According to r²SCAN, GaB3As2BiSb [Cm, monoclinic] has a mean B-site bond distance (CN = 4) of 2.266 Å.

At the r²SCAN level, In3BP3As [Cm, monoclinic] shows a mean B-site bond distance (CN = 4) of 2.136 Å.

At the r²SCAN level, GaB3P3Sb [Cm] shows a mean B-site bond distance (CN = 4) of 2.097 Å.